Computed values

anatase-type ZrO2 (I41/amd, No. 141) / r²SCAN / magnetization M: 0.00 μB per atom
Sn7GaV14Nb10H2 (Pmm2, No. 25) / r²SCAN / formation enthalpy: -0.16 eV/atom
Al2Rh2FeSc (P4/mmm, No. 123), double counting: fixed, bands: r2scan, kelvin: 600 / r2SCAN+DMFT at 600 K with a fixed double counting / magnetic-ion character at the poorer band edge in DMFT, set to 0 if gapless or if a wide band determines the gap: 0.00 %
RhCo3Si2 (P21/m, No. 11) / r²SCAN / volumetric mass density: 8.08 g cm⁻³ / E_compound − E_competing phases: 40 meV/atom / cohesive energy (E_coh): 5.24 eV/atom / electronic density of states at the Fermi level N(E_F): 0.49 per eV per atom
Cr2Br3Cl3 (R32, No. 155) / r2SCAN+U / volumetric mass density: 3.91 g cm⁻³ / E_compound − E_competing phases: 85 meV/atom
IrCo7 (Fm-3m, No. 225) / r²SCAN / E(lowest collinear) − E(spin spiral): 0.0 meV per magnetic atom / fraction of the spin-twist energy cost canceled by competing exchange interactions: 20 % / canting angle from collinear alignment of the spin spiral's closest spins that rotate relative to each other: 0.00 ° / turn angle per unit length of the magnetic spiral: 0 ° per nm
Pt3MgO6 (Cmmm, No. 65) / r²SCAN / volumetric mass density: 10.46 g cm⁻³ / E_compound − E_competing phases: -40 meV/atom / cohesive energy (E_coh): 4.69 eV/atom
Ga2Mn3Si4 (Cmcm, No. 63) / r²SCAN / magnetization M: 0.00 μB per atom